First-principles data

| formula | case | method | remark | Bader charge of the molecule [e] | longest bond length in the molecule [Å] | largest displacement of an atom of the glass [Å] | strain energy of the glass [eV] |
|---|---|---|---|---|---|---|---|
| amorphous As2Se3 | one H2O molecule, at one cell's bottleneck, centred 2.18 Å from the nearest atom of the undisturbed glass, closest contact H to Se 2.28 Å, at the transition state | r2SCAN+rVV10 | a learned potential made the glass | -0.05 | 0.978 | 1.06 | 0.33 |